First-principles data

PW6B95-D3(BJ)//ωB97X-D3(BJ) gives the gas-phase protolysis TaH2(NH2)Cp2 + NH3 → TaH(NH2)2Cp2 + H2 (remark: the same calculation in ωB97M-V missed its lab check on activation energies) an activation enthalpy ΔH‡ at 298 K for the singlet pathway from isolated reactants of 128.7 kJ mol⁻¹.
r2SCAN-D4//ωB97X-D3(BJ) predicts that the gas-phase protolysis MoCp2Cl2 + CH3OH → Mo(CH3O)CpCl2 + CpH (remark: the same calculation in ωB97M-V missed its lab check on activation energies; spin-contaminated) has an activation enthalpy ΔH‡ at 298 K for the singlet pathway from isolated reactants of 85.5 kJ mol⁻¹.
ωB97M-V//ωB97X-D3(BJ) predicts that the gas-phase oxidative addition NbCp(CO)3 + H2O → NbHCp(OH)(CO)3 (remark: this method missed its lab check on activation energies) has an activation enthalpy ΔH‡ at 298 K for the singlet pathway from isolated reactants of 26.5 kJ mol⁻¹.
CCSD(T)//ωB97X-D3(BJ) gives the gas-phase proton-transfer reaction WCl4F2 + HF → WCl3F3 + HCl (remark: the same calculation in ωB97M-V missed its lab check on activation energies; its basis overbinds saddles with such heavy atoms, so the barrier is probably too low) an activation enthalpy ΔH‡ at 298 K for the singlet pathway from isolated reactants of 69.9 kJ mol⁻¹.
PW6B95-D3(BJ)//ωB97X-D3(BJ) (ωB97X-V for some structures) gives the gas-phase oxidative addition Ru(cymene) + HBr → RuH(cymene)Br (cymene: p-cymene) (remark: the same calculation in ωB97M-V missed its lab check on activation energies; spin-contaminated) an activation enthalpy ΔH‡ at 298 K for the singlet pathway from isolated reactants of -21.7 kJ mol⁻¹.
PBE0-D3(BJ)//ωB97X-D3(BJ) gives the gas-phase proton-transfer reaction SiHCl3 + PH3 → PH2SiCl3 + H2 (remark: the same calculation in ωB97M-V missed its lab check on activation energies) an activation enthalpy ΔH‡ at 298 K for the singlet pathway from isolated reactants of 204.4 kJ mol⁻¹.
PBE0-D3(BJ)//ωB97X-D3(BJ) gives the oxidative addition RhCl(CO)(g) + PH3(g) → RhH(PH2)Cl(CO)(g) (remark: the same calculation in ωB97M-V missed its lab check on activation energies) an activation enthalpy ΔH‡ at 298 K for the singlet pathway from isolated reactants of -82.4 kJ mol⁻¹.
CCSD(T)//ωB97X-D3(BJ) predicts that the gas-phase protolysis InCp + HCl → InCl + CpH (remark: the same calculation in ωB97M-V missed its lab check on activation energies; its basis overbinds saddles with such heavy atoms, so the barrier is probably too low) has an activation enthalpy ΔH‡ at 298 K for the singlet pathway from isolated reactants of 47.1 kJ mol⁻¹.
PW6B95-D3(BJ)//ωB97X-D3(BJ) predicts that the gas-phase abstraction Cu(P(CH3)3)(acac) + H → Cu(CH3C(O)CHC(CH2)O)(P(CH3)3) + H2 (acac: acetylacetonate) (remark: the same calculation in ωB97M-V missed its lab check on activation energies) has an enthalpic barrier at 298 K from infinitely separated reactants along the doublet reaction path of 17.6 kJ mol⁻¹.
CCSD(T)//ωB97X-D3(BJ) predicts that the gas-phase oxidative addition RhH(CO)3 + HBr → RhH2Br(CO)3 (remark: the same calculation in ωB97M-V missed its lab check on activation energies; its basis overbinds saddles with such heavy atoms, so the barrier is probably too low) has an activation enthalpy ΔH‡ at 298 K for the singlet pathway from isolated reactants of 8.1 kJ mol⁻¹.
ωB97M-V//ωB97X-D3(BJ) gives the gas-phase abstraction Co(EtCp)2 + H → Co(cyclo[C(CH2CH2)CHCHCHCH])(EtCp) + H2 (remark: this method missed its lab check on activation energies) a TS enthalpy relative to isolated reactants (triplet surface, T = 298 K) of 39.4 kJ mol⁻¹.
ωB97M-V//ωB97X-D3(BJ) gives the oxidative addition RhCl(CO)2(g) + H2S(g) → RhH(SH)Cl(CO)2(g) (remark: this method missed its lab check on activation energies) an activation enthalpy ΔH‡ at 298 K for the singlet pathway from isolated reactants of -28.7 kJ mol⁻¹.